- Hf₂S₆Zr (C2/m), at 300 K: r2SCAN+rVV10 3rd-order/2nd-order force ratio in percent for thermal displacements with classical statistics 17, percentage contribution of four-phonon processes to the scattering of heat-carrying phonons 9, percentage of κ_lat carried by phonon coherences 2
- La₄O₁₂Ti₃ (R3̄), at 600 K: r2SCAN meta-GGA 3rd-order/2nd-order force ratio in percent for thermal displacements with classical statistics 19, percentage contribution of four-phonon processes to the scattering of heat-carrying phonons 21, percentage of κ_lat carried by phonon coherences 50
- Cu₂O₁₄Sr₉Zn₄ (C2/m), at 600 K: r2SCAN meta-GGA 3rd-order/2nd-order force ratio in percent for thermal displacements with classical statistics 28, percentage contribution of four-phonon processes to the scattering of heat-carrying phonons 12, percentage of κ_lat carried by phonon coherences 31
- AlPSi (R3m), at 300 K: r2SCAN meta-GGA 3rd-order/2nd-order force ratio in percent for thermal displacements with classical statistics 15, percentage contribution of four-phonon processes to the scattering of heat-carrying phonons 7, percentage of κ_lat carried by phonon coherences 0.00